Formula & Symmetry & Theory & Modulus of elasticity in shear [GPa] & Young modulus [GPa] \\
\hline
half-Heusler ZrNiGe & F-43m & DFT-PBEsol & 87 & 218 \\
In3IrRh2Zr3 & P-6, hexagonal & DFT (LDA) & 46 & 126 \\